Simulation summary

Compound  Symmetry  Case  Theory  Remark  Surface energy σ [J m-2]
(100) beta-LiGaO₂ surface  -  -  r²SCAN  -  1.5
FeNi2Ge2  Cm  (001) surface  r²SCAN  -  1.4
(331) Co₆PdPt surface  Fm3̄m, cubic  -  r²SCAN  -  2.2
(101̄1) ZrGeSiO₆ surface  P312, trigonal  -  r²SCAN  -  1.4
(101) CdZn₂TeSe₂ surface  Cc, monoclinic  -  r2SCAN+rVV10  -  0.5
Cu5Ga3  Pmm2  (201) surface  PBEsol  -  1.1
Sc2BiTe  Pbcm  (210) surface  r²SCAN  -  0.8
SmMoRuSi2  I-4m2  (116) surface  PBEsol  -  1.8
(101) Co₂NiGa₄ surface  I4/mmm, tetragonal  -  r²SCAN  -  1.3
(001) Mo₃Cr surface  P4/nmm, tetragonal  -  r²SCAN  -  2.4
(310) Cs₂AuBi surface  Cmcm, orthorhombic  -  r²SCAN  -  0.2
(311) Heusler Co₂MnSb surface  -  -  r²SCAN  -  1.9
(011) LaCo₄Ru surface  Cmmm, orthorhombic  -  PBEsol  -  2.0
(101̄4) LiSbN₂ surface  R3̄m, rhombohedral  -  r²SCAN  -  1.0
(0001) Zr₈NbPb₃C₆ surface  P6₃/mcm, hexagonal  -  r²SCAN  -  1.6
(112̄9) Ti₂MoFe₆ surface  R3̄m, rhombohedral  -  r²SCAN  -  2.6
(111̄) Ba₂Mn₂O₅ surface  C2, monoclinic  -  r²SCAN  -  0.9
(202̄3) VN surface  P6₃/mmc, hexagonal  -  r²SCAN  -  2.6
Ta3C2  R-3m  (01-15) surface  r²SCAN  -  2.2
(101̄4) RbTiTe₂ surface  R3̄m, rhombohedral  -  r²SCAN  -  0.1
(011) Cs₈MoAs₁₄O₄ surface  C2, monoclinic  -  r2SCAN+rVV10  perhaps lowered by a distortion  0.2
MgSnN2  Pna21  (120) surface  r²SCAN  -  1.8
(110) CdIn₂PbAs₄ surface  I4̄2m, tetragonal  -  r2SCAN+rVV10  -  0.7
(010) Co₃Ni₄Pt surface  Pmmm, orthorhombic  -  r²SCAN  -  2.5
(001) Sc₂V₅Co₆Sn₂Sb₅ surface  I4̄m2, tetragonal  -  r²SCAN  -  0.6
(112̄2) SrSn₂ surface  P3̄m1, trigonal  -  r²SCAN  -  0.6
(111̄) K₃SiTe₃ surface  C2/m, monoclinic  -  r²SCAN  -  0.3
(001) Cs₉MgAs₈Cl₇ surface  P4̄2m, tetragonal  -  r2SCAN+rVV10  -  0.1
BiTaCl8  C2/c  (100) surface  r2SCAN+rVV10  -  0.0
(110) SmGdCrNiSi₄ surface  Pmmn, orthorhombic  -  r²SCAN  -  1.6
(112) Ti₂VMn₂C₂ surface  I4/mmm, tetragonal  -  r²SCAN  -  2.2
(0001) Mg₃Hf₅B₈ surface  P3̄m1, trigonal  -  r²SCAN  -  0.8